DFT results

Calculations on Sn3Ge5 (Cm) (+3% biaxial strain in the (001) plane, other dimensions held) with DFT-r2SCAN (remark: without LO-TO splitting) yield an ω_max(Γ) of 243 cm-1.
With PET-MAD-S 1.6 (machine-learned potential), we obtain for Zr₃GeO₈ (I-42m, #121) (under biaxial strain of -2% in the (110) plane) an E_strained − E_unstrained of 10.50 meV per atom and an avg. in-plane stress (+ = tension) of -7.993 GPa.